{"compound": "α-cristobalite SiO2(101) surface with 4.9 single silanol groups per nm²", "system": "band of the O-H stretch of weakly hydrogen-bonded OH bonded to Si (3 modes per cell) at the reacting site after the step O-H* + SiMe3Cl → O-SiMe2Cl* + CH4, 1.6 nm² cell", "method": "DFT-PBEsol", "remark": "not checked against measurements; the product may have lower forms", "infrared intensity (per cell, field normal to the surface) [km/mol]": 270}